CaSO2 (space group No. 41) by Hartree-Fock (remark: doubtful: the cell and its end members may not have kept one structure) -> mixing energy relative to CaO3 and CaS3 in the Aea2 structure -555.1 meV per atom